PET-OMAD-S (machine-learned potential) predicts that Rh4InAl3 (P4/mmm) (-3% biaxial strain in (001), no Poisson relaxation) has an energy relative to the unstrained cell of 33.61 meV/atom and a mean in-plane stress, positive in tension of -13.86 GPa.